Calculated properties

An In atom (bonded to 5 O at 2.09 to 2.19 Å) in low-density non-crystalline InGaZnO₄ (mass density 4.75 g/cm³) (defect-free, quenched sample 4) was studied in r2SCAN with semicore states (remark: such values missed their lab check, which had only other elements; a learned potential made the glass; the sign means little, as η is near 1), where its indium-115 quadrupolar coupling C_Q equals 258 MHz.